DFT results

When a (101̄0)-oriented surface of Mg₂NiSi (space group P6₃/mmc, No. 194) (7.1 Å thick film) is calculated with r²SCAN, the calculated energy gap is 0.00 eV. We ran r²SCAN on a (100)-oriented surface of CeNi₂Si₂ (space group I4/mmm, No. 139) (4.0 Å thick film) and found that its work function is 4.03 eV.